| Formula | Space group | Method | Result |
|---|---|---|---|
| trigonal Sc$_5$GeTa$_{18}$S$_{36}$ | P312, No. 149 | r2SCAN+rVV10 | volume 19 Å³/atom |
| trigonal LaTiSbO$_6$ | P312, No. 149 | hybrid DFT (HSE06) | formation energy -2.7 eV/atom |
| orthorhombic ordered Cs$_{0.25}$K$_{0.75}$MgF$_3$ | Cmcm, No. 63 | DFT (r2SCAN) | density 3.54 g/cm³; energy above competing phases 17 meV/atom; cohesive energy 4.57 eV/atom |
| triclinic Mg$_7$PtMo$_{16}$O$_{56}$ | P1, No. 1 | hybrid DFT (HSE06) | theoretical band gap 3.0 eV |